According to PW91, Mn3Co2Ni (space group P-3m1) has a net moment of 2.2 μB/atom.